Calculated properties

When monoclinic BeHgZn2Te4 (space group No. 5) (biaxially strained by +1.6% in the (001) plane) is calculated with PBE+D3(BJ) (remark: doubtful: the cell isn't fully relaxed), the volume is 29 Å3/atom.